HgBe₄S₂Te₃ (R3m) was studied in MS0 (remark: doubtful: it includes the strain energy of another functional's geometry), where its formation energy from the elements equals -0.51 eV/atom.

MgZn₃Te₄ (P4̄3m) was studied in PET-MAD-S 1.6 (machine-learned potential), where its formation energy from the elements equals -0.70 eV/atom.

Sb₃Ga₂PAs₄ (Imm2) was studied in PET-OMat-S (machine-learned potential), where its formation energy from the elements equals 0.09 eV/atom.

ZnGe (C2/m) was studied in PET-OMat-S (machine-learned potential), where its formation energy from the elements equals 0.13 eV/atom.

Within OFR2, W₂TiMoTe₈ (P3m1) (remark: doubtful: it includes the strain energy of another functional's geometry) is found to have a formation energy from the elements of -0.29 eV/atom.

WPtMo2S8 (P-6m2) was studied in r²SCAN+D3(BJ), where its formation energy from the elements equals -0.72 eV/atom.

Li₂ReBr₅Cl (P1) was studied in rVV10 (remark: not the ground state), where its formation energy from the elements equals -1.17 eV/atom.

Within HSE06, Cd₂Hg₂STe₃ (P3m1) is found to have a formation energy from the elements of -0.41 eV/atom.

Zn₅SeTe₄ (I4̄m2) was studied in r²SCAN+D3(BJ)+SOC (remark: doubtful: it includes the strain energy of another functional's geometry), where its formation energy from the elements equals -0.57 eV/atom.

Within MACE-MPA-0 (machine-learned potential), Ta₂W₂Ru (I4/mmm) is found to have a formation energy from the elements of -0.22 eV/atom.

Within HSE06+D3(BJ), Na₂Ga₂STe₃ (P3m1) is found to have a formation energy from the elements of -0.17 eV/atom.

Within WC, CdTi₂Mo (P4/mmm) is found to have a formation energy from the elements of -0.15 eV/atom.

Within HSE06, YLiSSe (Cmm2) is found to have a formation energy from the elements of -1.96 eV/atom.

CuZnAs (P63mc) was studied in PET-MAD-S 1.6 (machine-learned potential), where its formation energy from the elements equals -0.11 eV/atom.

InGa4As2Sb3 (R3m) was studied in r²SCAN+SOC (remark: doubtful: it includes the strain energy of another functional's geometry), where its formation energy from the elements equals -0.29 eV/atom.

Al₄GeO₈ (C2/m) was studied in r²SCAN+D3(BJ) (remark: doubtful: it includes the strain energy of another functional's geometry), where its formation energy from the elements equals -2.99 eV/atom.

Within PBEsol, Ni2VPO7 (Cm) is found to have a formation energy from the elements of -1.71 eV/atom.

Within HSE06, CdHgZn2Te4 (Cm) is found to have a formation energy from the elements of -0.51 eV/atom.

NbSnPt₂Se₈ (P2/m) was studied in optB88-vdW, where its formation energy from the elements equals -0.41 eV/atom.

Within r2SCAN, Cd₃HgTe₄ (Pm) is found to have a formation energy from the elements of -0.47 eV/atom.

Cd₄MnSeTe₄ (R3m) was studied in HSE06 (remark: not the ground state), where its formation energy from the elements equals -0.65 eV/atom.

AuSn₂ (R3̄m) was studied in MACE-MPA-0 (machine-learned potential) (remark: doubtful: it relaxed to a cell whose proportions differ from the given one's by over 8%), where its formation energy from the elements equals -0.13 eV/atom. In the lab, AuSn2 (ε, orthorhombic, Pbca) shows a formation enthalpy of -42.5 kJ/mol.

Within vdW-DF2, SnSc₄Se₇ (P3̄m1) is found to have a formation energy from the elements of -1.47 eV/atom.

CaInAlCl₅F (P1) was studied in PBEsol, where its formation energy from the elements equals -1.96 eV/atom.